| Compound | Symmetry | Functional | Spontaneous polarisation [μC/cm²] |
|---|---|---|---|
| BiNiO₂F | Cm | r2SCAN+rVV10, at 0 K, by one route | 103.0 |
| ZnFe2S4 | Pmn21 | r2SCAN, at 0 K, by one route | 68.3 |